{"compound": "ZnGeAs2", "space_group": "I-42d", "system": "on the lattice of ZnGeP2", "method": "DFT-HSE06", "computed energy band gap [eV]": 1.5, "expt.": "unstrained ZnGeAs2 (chalcopyrite, I-42d): band gap 1.16 eV"}
{"compound": "AgAuZnSiSe4", "space_group": "I-4", "method": "DFT-HSE06", "computed energy band gap [eV]": 1.0}
{"compound": "Co2TaB2", "space_group": "I4/mmm", "method": "DFT-HSE06", "computed energy band gap [eV]": 0.0}
{"compound": "Sr2IrH5", "space_group": "I4mm", "method": "DFT-HSE06", "computed energy band gap [eV]": 1.2}
{"compound": "HgGa4P4Se", "space_group": "R3m", "system": "+1.5% biaxial strain in the (0001) plane, other dimensions held", "method": "DFT-PBEsol", "computed energy band gap [eV]": 0.6}
{"compound": "AlAg6Cd", "space_group": "P4/mmm", "method": "DFT-PBEsol", "computed energy band gap [eV]": 0.0}
{"compound": "K2RbCsI4", "space_group": "P2/m", "method": "HISS", "computed energy band gap [eV]": 5.2}
{"compound": "TiSi2C3", "space_group": "P3m1", "method": "r2SCAN+D3(BJ)-ATM", "computed energy band gap [eV]": 1.2}
{"compound": "BiAgSrBa", "space_group": "F-43m", "method": "LC-ωPBE", "computed energy band gap [eV]": 3.0}
{"compound": "PtN2O2", "space_group": "R-3m", "system": "biaxially strained by +1.5% in the (0001) plane", "method": "PBEsol0", "computed energy band gap [eV]": 3.8}
{"compound": "SnSi4Ge3C2", "space_group": "Imm2", "method": "HISS", "computed energy band gap [eV]": 0.0}
{"compound": "SrNa2GeBr6", "space_group": "R3", "system": "fixed Na2SrSnBr6 cell", "method": "DFT-HSE06", "computed energy band gap [eV]": 4.5}
{"compound": "PbCs2BrI3", "space_group": "Immm", "method": "DFT-HSE06", "computed energy band gap [eV]": 2.5}
{"compound": "HgYCsF6", "space_group": "P312", "system": "+1% uniaxial strain parallel to [0001]", "method": "DFT-PBEsol", "computed energy band gap [eV]": 3.4}
{"compound": "GaNiHf", "space_group": "I4mm", "method": "DFT (LDA)", "computed energy band gap [eV]": 0.0}
{"compound": "Mn2Ni3Co", "space_group": "P3m1", "method": "HSEsol", "remark": "doubtful: the cell isn't fully relaxed", "computed energy band gap [eV]": 0.0}
{"compound": "YPdLi4", "space_group": "F-43m", "method": "DFT-HSE06", "computed energy band gap [eV]": 0.0}
{"compound": "PbMg2Se4", "space_group": "I-42m", "method": "DFT-HSE06", "computed energy band gap [eV]": 1.8}
{"compound": "Cd6S5Se", "space_group": "Pmm2", "method": "B1WC", "computed energy band gap [eV]": 1.7}
{"compound": "Co2C", "space_group": "Pnnm", "method": "HISS", "computed energy band gap [eV]": 0.0}
{"compound": "AlInSb2", "space_group": "P3m1", "system": "biaxially strained by +3% in the (11-20) plane", "method": "DFT-PBEsol", "computed energy band gap [eV]": 0.0}
{"compound": "AlTlS2", "space_group": "C2/c", "method": "DFT-HSE06", "remark": "doubtful: it relaxed to a cell whose proportions differ from the given one's by over 8%", "computed energy band gap [eV]": 2.9}
{"compound": "CaMg2Sb2", "space_group": "P-3m1", "system": "+3% biaxial strain in the (0001) plane", "method": "HSE06@PBE", "computed energy band gap [eV]": 1.0}
{"compound": "LuYH4S4Cl2", "space_group": "Pm", "method": "DD-RSH-CAM", "computed energy band gap [eV]": 4.3}
{"compound": "MgCd3S2Se2", "space_group": "Fmm2", "method": "r2SCAN+D4", "computed energy band gap [eV]": 1.8}
{"compound": "ScInAl2N4", "space_group": "P-4m2", "method": "DD-r2SCANH", "computed energy band gap [eV]": 3.5}
{"compound": "Ti3AgGa2", "space_group": "P4/mmm", "method": "rev-vdW-DF2", "computed energy band gap [eV]": 0.0}
{"compound": "Ag2RbKO4", "space_group": "Amm2", "method": "r2SCAN0", "computed energy band gap [eV]": 3.6}
{"compound": "sphalerite ZnSe", "method": "vdW-DF3-opt1", "computed energy band gap [eV]": 1.1, "expt.": "band gap 2.67 eV (cubic, 300 K)"}
{"compound": "Sr2SnPbBr8", "space_group": "C2/m", "method": "vdW-DF3-opt2", "computed energy band gap [eV]": 2.6}
{"compound": "PtLa2Ba", "space_group": "R3m", "method": "HSE12s", "computed energy band gap [eV]": 0.0}
{"compound": "MgPtRhHf", "space_group": "I-4m2", "method": "DFT-HSE06", "computed energy band gap [eV]": 0.0}